Calculated properties

formula  symmetry  system  method  calculated energy gap between occupied and unoccupied states [eV]
β-PbO2  P42/mnm  Sc substituting for Pb, 1 in 8  rSCAN  0.000
monoclinic Pb4SnSe4Te  Cm, #8  neutral Pb_Se defect (site 2 of 4), 30-atom simulation cell  r2SCAN meta-GGA  0.000